Calculated properties

Compound, System, Theory, Remark, Initial-state ΔBE(Zn 1s) vs. the Zn mean in the defect-free film [eV], Initial-state zinc 1s core-electron binding energy minus that of the same atom without the defect [eV]
amorphous In-Ga-Zn oxide (In:Ga:Zn = 5:1:6), "Zn atom (bonded to 5 O; 3.53 Å from the defect) at interstitial H (charge -1; as a hydroxyl; nearest metals In at 2.5 Å, In at 2.6 Å, Zn at 2.6 Å, Zn at 2.7 Å and In at 2.9 Å)", r²SCAN, "not checked against measurements; a learned potential made the glass; it may ionize in a larger cell; metals trap two of the electrons, and in HSE06 such forms are almost never as stable as charge +1; includes a lasting rearrangement of the glass; without the cell's charged background, about 0.2 eV higher per unit of positive charge; with the core hole its sign may differ", -0.28, -0.08
amorphous In-Ga-Zn oxide (In:Ga:Zn = 1:2:1), "Zn atom (with a share of the trapped electrons; neighbours O at 1.94, 1.96 and 2.12 Å; nearest metal In at 2.57 Å; 2.65 Å from the defect) at interstitial H (charge -1; as a hydroxyl; nearest metals Ga at 2.5 Å, Ga at 2.6 Å, Zn at 2.6 Å, In at 2.8 Å and Ga at 2.8 Å)", r²SCAN, "not checked against measurements; a learned potential made the glass; it may ionize in a larger cell; metals trap two of the electrons, and in HSE06 such forms are almost never as stable as charge +1; without the cell's charged background, about 0.2 eV higher per unit of positive charge; with the core hole its sign may differ", 0.16, 0.58